r2SCAN+rVV10 predicts that polar orthorhombic (Pca21) Hf0.5Zr0.5O2 with N on 3.12% of the anion sites and compensating vacancies on 1.56% of the O sites ((111) film, -2% biaxial strain, one Hf16Zr16O61N2 SQS) has a Q_Bader(Hf), mean of 2.71 e, a Q_Bader(Zr), mean of 2.67 e, a Q_Bader(O), mean of -1.36 e and a Q_Bader(N), mean of -1.71 e.